{"compound": "In2PbTe4", "space_group": "I422", "method": "DFT-HSE06", "calculated min. direct gap [eV]": 1.283, "m_h* (harmonic average over directions) [mₑ]": 0.515}
{"compound": "LaVO3", "space_group": "Imma", "method": "DFT-HSE06", "remark": "doubtful", "calculated min. direct gap [eV]": 2.851}
{"compound": "palmierite-type Ba3Nb2O8", "space_group": "R-3m", "method": "DFT-r2SCAN", "calculated min. direct gap [eV]": 5.388}
{"compound": "Mg3CdO4", "space_group": "R-3m", "method": "WC", "calculated min. direct gap [eV]": 2.365}
{"compound": "GeAs4STe6", "space_group": "P-3m1", "method": "r²SCAN0", "calculated min. direct gap [eV]": 1.055}
{"compound": "Sn2Ge3Te5", "space_group": "Immm", "method": "DFT-HSE06", "calculated min. direct gap [eV]": 0.319}
{"compound": "Bi2Sr3O4Te2", "space_group": "R-3m", "method": "HSE06+D3(BJ)", "calculated min. direct gap [eV]": 1.883, "m_h* (harmonic average over directions) [mₑ]": 0.251}
{"compound": "HgZnMg4As4", "space_group": "P3m1", "system": "-4.5% uniaxial strain along [0001]", "method": "DFT-HSE06", "calculated min. direct gap [eV]": 0.784, "median optical transition energy [eV]": 4.051, "E_strain [meV atom⁻¹]": 13.01, "σ_uniaxial (tensile > 0) [GPa]": -4.348}